[DFT (r2SCAN)] V13W3 (space group Amm2), Nb substituting for W (next to 12 V and 2 W), 1 in 6: substitution energy E_sub = 0.45 eV
[optPBE-vdW] LaAu₃In₄ (space group P4/mmm): DOS within ~0.4 eV of E_F = 0.451 states/eV per atom